Computed values

When BiLi₂Na (Immm) is calculated with SevenNet-0 (machine-learned potential), the E_form is -0.49 eV/atom.

We ran HSE06 on GaNaCs₂Cl₆ (Fm3̄m) and found that its calculated minimum direct band gap is 4.257 eV.

We ran GGA-PBEsol on AuRhTi₄ (P4/mmm) (remark: without LO-TO splitting) and found that its maximum zone-center phonon frequency (no LO-TO splitting) is 327 cm⁻¹.

We ran GGA-PBEsol on MgYAlSn2 (P3m1) (on the lattice of MgYAlGe2) (remark: without LO-TO splitting) and found that its maximum zone-center phonon frequency (no LO-TO splitting) is 323 cm⁻¹.

We ran HSE06 on Cd3Zn3S2Se4 (P3m1) (+0.8% uniaxial strain along [1-100]) and found that its mean atomic volume is 24.9 A^3/atom.

When elpasolite InKCs₂F₆ (Fm3̄m) is calculated with GGA-PBEsol, the mean atomic volume is 19.7 A^3/atom.

We ran r²SCAN on CaSiTeO6 (P312) (remark: without LO-TO splitting) and found that its maximum zone-center phonon frequency (no LO-TO splitting) is 755 cm⁻¹.

When Zr₂GeAsTe₂ (P4̄m2) is calculated with LDA, the lowest zone-centre optic mode frequency (negative when imaginary) is 98.90 cm⁻¹.